MoCoGaC (space group P6<sub>3</sub>mc) by r2SCAN → formation energy per atom -0.1 eV/atom
Ir<sub>2</sub>Ni<sub>12</sub>CuAg (space group Cmmm) by PBEsol → formation energy per atom 0.1 eV/atom
Lu<sub>2</sub>SiSe (space group R-3m) by r2SCAN → formation energy per atom -1.4 eV/atom
Ca3Ni2O6 (space group R-3c) by r2SCAN → formation energy per atom -2.3 eV/atom
Ti<sub>3</sub>Ga (space group I4/mmm) by PBEsol → formation energy per atom -0.3 eV/atom
InZrCu<sub>4</sub> (space group F-43m) by mBEEF → formation energy per atom -0.2 eV/atom
LaSO (space group Cmce) by MACE-MPA-0 (machine-learned potential) → formation energy per atom -2.8 eV/atom
C9H10As2 (space group P21) by optB88-vdW (remark: doubtful: it includes the strain energy of another functional's geometry) → formation energy per atom 0.1 eV/atom
Si3GeC4 (space group Cm), Cm order with 42% unlike pairs by WC (remark: doubtful: it includes the strain energy of another functional's geometry) → formation energy per atom -0.1 eV/atom
LaAu<sub>2</sub>InO<sub>4</sub> (space group C2/m) by WC (remark: doubtful: it includes the strain energy of another functional's geometry) → formation energy per atom -1.5 eV/atom
Nb4Fe2NiPtSn4 (space group I-4) by AM05 → formation energy per atom -0.3 eV/atom
Mg<sub>3</sub>HfCo<sub>8</sub> (space group P3m1) by rev-vdW-DF2 (remark: doubtful: it includes the strain energy of another functional's geometry) → formation energy per atom -0.1 eV/atom
LiLu<sub>2</sub>RuO<sub>6</sub> (space group C2/m) by r2SCAN (remark: doubtful: it includes the strain energy of another functional's geometry) → formation energy per atom -2.6 eV/atom
InBiTe<sub>2</sub> (space group C2/c) by r2SCAN → formation energy per atom -0.1 eV/atom
CoPt<sub>2</sub>Ge<sub>4</sub> (space group C2/m) by PBEsol → formation energy per atom -0.4 eV/atom
LiNbCl<sub>6</sub> (lithium hexachloroniobate) (space group R-3) by SevenNet-l3i5 (machine-learned potential) → formation energy per atom -1.4 eV/atom
ordered Cd<sub>0.25</sub>Mg<sub>0.75</sub>Se<sub>0.5</sub>Te<sub>0.5</sub> (space group R3m) by HSE06 → formation energy per atom -1.1 eV/atom
TaSn2SSe5 (space group P3m1) by rev-vdW-DF2 → formation energy per atom -0.5 eV/atom
Mn<sub>3</sub>Ge (space group I4/mmm) by optB88-vdW (remark: doubtful: it includes the strain energy of another functional's geometry) → formation energy per atom -0.1 eV/atom
CoPdNi<sub>4</sub> (space group Pm) by HSE06 (remark: doubtful: it includes the strain energy of another functional's geometry) → formation energy per atom -0.2 eV/atom
Ni<sub>2</sub>CuGa (space group P4/mmm) by HSE06 → formation energy per atom -0.3 eV/atom
Zr<sub>2</sub>Ta<sub>2</sub>CN<sub>3</sub> (space group Imm2) by PBEsol → formation energy per atom -1.1 eV/atom
Rh<sub>5</sub>Cu<sub>4</sub> (space group I4/mmm) by r2SCAN → formation energy per atom 0.1 eV/atom
C<sub>2</sub>CdN<sub>2</sub>Se<sub>2</sub> (space group P2<sub>1</sub>/c) by r2SCAN+D3(BJ)-ATM → formation energy per atom 0.2 eV/atom